Computed values

compound, space group, theory, result
F2GaH2N, "Pnma, no. 62", r2SCAN, energy separation to the next conduction band at the CBM 1.58 eV; smallest separation ΔE_min to the next band for near-edge hole states 0.00 eV; minimum eigenvalue of the hole effective-mass tensor 1.30 m_e; largest principal effective mass of holes 8.78 m_e; absolute VBM offset between spin channels 0.00 eV; vertical energy spacing from the valence band edge to the next band below 0.11 eV
cristobalite-type boron arsenate, "I-4, no. 82", r²SCAN+rVV10, energy separation to the next conduction band at the CBM 2.98 eV; smallest separation ΔE_min to the next band for near-edge hole states 0.00 eV; minimum eigenvalue of the hole effective-mass tensor 2.52 m_e; largest principal effective mass of holes 3.39 m_e; absolute VBM offset between spin channels 0.00 eV; vertical energy spacing from the valence band edge to the next band below 0.30 eV
HoO4Sb, "P-1, no. 2", r²SCAN+rVV10, energy separation to the next conduction band at the CBM 1.82 eV; smallest separation ΔE_min to the next band for near-edge hole states 0.11 eV; minimum eigenvalue of the hole effective-mass tensor 8.15 m_e; largest principal effective mass of holes 20.83 m_e; absolute VBM offset between spin channels 0.00 eV; vertical energy spacing from the valence band edge to the next band below 0.16 eV
Be6H12Hg, "R-3, no. 148", r²SCAN+rVV10, energy separation to the next conduction band at the CBM 1.12 eV; smallest separation ΔE_min to the next band for near-edge hole states 1.75 eV; minimum eigenvalue of the hole effective-mass tensor 2.20 m_e; largest principal effective mass of holes 3.72 m_e; absolute VBM offset between spin channels 0.00 eV; vertical energy spacing from the valence band edge to the next band below 2.23 eV
ZnBeS2, I-42d, r2SCAN, energy separation to the next conduction band at the CBM 0.59 eV; smallest separation ΔE_min to the next band for near-edge hole states 0.00 eV; minimum eigenvalue of the hole effective-mass tensor 0.79 m_e; largest principal effective mass of holes 0.79 m_e; absolute VBM offset between spin channels 0.00 eV; vertical energy spacing from the valence band edge to the next band below 0.04 eV
AlInO6Te, "P-31c, no. 163", r²SCAN+rVV10, energy separation to the next conduction band at the CBM 1.91 eV; smallest separation ΔE_min to the next band for near-edge hole states 0.00 eV; minimum eigenvalue of the hole effective-mass tensor 3.43 m_e; largest principal effective mass of holes 15.29 m_e; absolute VBM offset between spin channels 0.00 eV; vertical energy spacing from the valence band edge to the next band below 0.10 eV
Sr4BiO7, P21, r²SCAN+rVV10, energy separation to the next conduction band at the CBM 0.21 eV; smallest separation ΔE_min to the next band for near-edge hole states 0.00 eV; minimum eigenvalue of the hole effective-mass tensor 2.97 m_e; largest principal effective mass of holes 13.45 m_e; absolute VBM offset between spin channels 0.05 eV; vertical energy spacing from the valence band edge to the next band below 0.06 eV
Be2S3Zn, "Cc, no. 9", r2SCAN, energy separation to the next conduction band at the CBM 1.10 eV; smallest separation ΔE_min to the next band for near-edge hole states 0.00 eV; minimum eigenvalue of the hole effective-mass tensor 0.39 m_e; largest principal effective mass of holes 1.65 m_e; absolute VBM offset between spin channels 0.00 eV; vertical energy spacing from the valence band edge to the next band below 0.04 eV
As2CaO6, "P-31m, no. 162", r²SCAN+rVV10, energy separation to the next conduction band at the CBM 1.70 eV; smallest separation ΔE_min to the next band for near-edge hole states 0.02 eV; minimum eigenvalue of the hole effective-mass tensor 3.51 m_e; largest principal effective mass of holes 8.13 m_e; absolute VBM offset between spin channels 0.00 eV; vertical energy spacing from the valence band edge to the next band below 0.22 eV
B1 aluminum nitride, -, r²SCAN+rVV10, energy separation to the next conduction band at the CBM 0.39 eV; smallest separation ΔE_min to the next band for near-edge hole states 0.00 eV; minimum eigenvalue of the hole effective-mass tensor 0.98 m_e; largest principal effective mass of holes 0.98 m_e; absolute VBM offset between spin channels 0.00 eV; vertical energy spacing from the valence band edge to the next band below 0.00 eV
F7GaSn, "P21, no. 4", r²SCAN+rVV10, energy separation to the next conduction band at the CBM 2.62 eV; smallest separation ΔE_min to the next band for near-edge hole states 0.00 eV; minimum eigenvalue of the hole effective-mass tensor 4.30 m_e; absolute VBM offset between spin channels 0.00 eV; vertical energy spacing from the valence band edge to the next band below 0.10 eV
Ag3F6In, "P-31c, no. 163", r²SCAN+rVV10, energy separation to the next conduction band at the CBM 2.37 eV; smallest separation ΔE_min to the next band for near-edge hole states 0.00 eV; minimum eigenvalue of the hole effective-mass tensor 10.02 m_e; absolute VBM offset between spin channels 0.00 eV; vertical energy spacing from the valence band edge to the next band below 0.00 eV